DFT results

compound & space group & system & theory & remark & result \\
\hline
Ru(0001) with a quarter monolayer of atomic oxygen adsorbed at hcp hollows in a (2×2) arrangement & - & C atom (bonded to 3 H and B; C-B 1.61 Å; one of 2 alike) of intact adsorbed BMe3, adsorbed at an areal density of 0.99/nm² & PBEsol ΔSCF on r2SCAN+rVV10 geometries & its lab check passed, but had no case like this & Fermi-referenced C 1s XPS binding energy calibrated to a single measured peak 282.49 eV \\
AlN & P6$_3$mc & ordered As-for-N substitution (1 per 8 N sites), B4 parent lattice, cell formula Al$_8$N$_7$As, cell symmetry P3m1, total charge 0, tensile axis [0001], uniaxial stress conditions & RPBE & - & Cauchy stress at 1% tensile strain 2.72 GPa; Cauchy stress at 2.5% tensile strain 6.77 GPa; Cauchy stress at 5% tensile strain 13.2 GPa; Cauchy stress at 7.5% tensile strain 18.8 GPa; Cauchy stress at 8.8% tensile strain 21.0 GPa; Cauchy stress at 10% tensile strain 22.8 GPa \\
a-InGaZnO (In:Ga:Zn = 3:1:1) & - & O atom (bonded to 2 In and 1 Ga; 2.91 Å from the defect) at an O vacancy holding two H (charge 0; as two H on metals; the missing O was bonded to 2 In and 2 Zn; nearest metals Zn at 1.9 Å, In at 2.2 Å, Zn at 2.5 Å, In at 2.5 Å and Zn at 3.0 Å) & r²SCAN & such values missed their lab check; a learned potential made the glass & nuclear quadrupole coupling constant C_Q of ¹⁷O 2.55 MHz; electric field gradient asymmetry parameter 0.43 \\
TiN (100), bare & - & reaction [C2H3O2]* + Ru(chd)(CO)3 → [C2H3O2]Ru(chd)(CO)2* + CO (Ru(chd)(CO)3 = tricarbonyl(1,3-cyclohexadiene)ruthenium) at a full inhibitor layer of acetic acid (bound by AcOH → C2H3O2* + ½ H2; 5.6 per nm²), cell footprint 1.78 nm² & rev-vdW-DF2//r2SCAN+rVV10 & not checked against measurements; from a constrained structure, not a true saddle & ΔE‡ relative to the separated reactants 3.98 eV \\
CNMe adsorbed on bare Cu(111) & - & coverage 1.14 per nm², intact & r2SCAN+rVV10 & - & length of the shortest adsorbate-to-surface C-Cu bond 1.95 angstrom; maximum adsorption-induced C–N bond length change 0.037 angstrom; maximum adsorption-induced C–H bond length change 0.009 angstrom \\
Si (Fd-3m) with Bi on 1.85% of the Si sites (9.2×10²⁰ cm⁻³) & - & periodic array of neutral dopants, at the undoped r2SCAN lattice, no spin-orbit coupling & LAK on r2SCAN geometries & the same calculation in HSE06 missed its lab check & calculated change in E$_g$ with doping (host-like valence edge to host-like conduction edge) -0.079 eV \\
gas-phase dissociation PdCp(NH2) → Pd(NH2) + Cp & - & - & B2GP-PLYP-D3(BJ)//ωB97X-D3(BJ) & not checked against measurements & BDE at 0 K 2.61 eV \\
NH adsorbed on silanol-terminated α-cristobalite SiO$_2$(101), 4.9 single (non-geminal) silanols per nm² & - & not dissociated, surface concentration 0.61E14 cm-2 & r2SCAN+rVV10 & at best metastable, as a reacted form is lower in r2SCAN+rVV10 & d$_{min}$(H···N) for O-H···N hydrogen bonds donated by the surface 1.85 angstrom; maximum adsorption-induced N–H bond length change -0.002 angstrom \\
process CHF$_2$OCH$_3$(g) + e⁻ → CHF$_2$OCH$_2$(g) + H⁺(g) + 2e⁻ & - & parent molecule: difluoromethyl methyl ether & CCSD(T)//ωB97X-D3(BJ) & - & thermodynamic threshold energy at 0 K 17.85 eV \\
m-Hf$_{0.5}$Zr$_{0.5}$O$_2$ (001) slab in vacuum (P21/c, 6 cation layers) & - & alternating planes of hafnium and zirconium, uptake of 1 NH$_3$ per 27 Å² cell on each face & r2SCAN+rVV10 & not checked against measurements; sensitive to the arrangement of H & mean cation–anion bond length in cation layer 1 (numbered from the higher-vacuum-level side) 2.130 angstrom; mean cation–anion bond length in cation layer 2 (numbered from the higher-vacuum-level side) 2.131 angstrom; mean cation–anion bond length in cation layer 3 (numbered from the higher-vacuum-level side) 2.134 angstrom; mean cation–anion bond length in cation layer 4 (numbered from the higher-vacuum-level side) 2.134 angstrom; mean cation–anion bond length in cation layer 5 (numbered from the higher-vacuum-level side) 2.131 angstrom; mean cation–anion bond length in cation layer 6 (numbered from the higher-vacuum-level side) 2.130 angstrom \\
freestanding (111)-oriented HfO$_2$ thin film 5 cation layers thick, cut from the ferroelectric orthorhombic Pca2_1 phase & - & polar direction c, strained +3% along both in-plane directions, compensating ions added per 48 Å² cell: 1 OH⁻ on the positive side, 1 H⁺ on the negative side & PBEsol on r2SCAN+rVV10 geometries & not checked against measurements; sensitive to the arrangement of H & E$_{vac}$(P+ face) − E$_{vac}$(P− face) 0.80 eV \\
amorphous InGaZnO$_4$ with 6.9 OH/nm² & - & reaction O-AlMe2* + H2O → O-AlMe(OH)* + CH4 (co-reactant's ligand exchange; following O-H* + AlMe3 → O-AlMe2* + CH4; the grafted Al is bonded to one O and one OH of the surface), cell cross-section 1.16 nm² parallel to the surface & transition-state theory on r2SCAN+rVV10 & this method missed its lab check on barriers; one patch of a glass that a learned potential made; other bonds change too; the barrier may be largely the molecule's release from another site & base-10 logarithm of the per-site rate (s⁻¹, per free site) of barrier crossing from the gas at 1 Torr and 200 °C 2.5; base-10 logarithm of the per-site rate (s⁻¹, per free site) of barrier crossing from the gas at 1 Torr and 300 °C 2.3; base-10 logarithm of the per-site rate (s⁻¹, per free site) of barrier crossing from the gas at 1 Torr and 400 °C 2.1; log10 k (s⁻¹) for barrier crossing from the adsorbed state, 100 °C 2.7; log10 k (s⁻¹) for barrier crossing from the adsorbed state, 200 °C 4.8; log10 k (s⁻¹) for barrier crossing from the adsorbed state, 300 °C 6.1 \\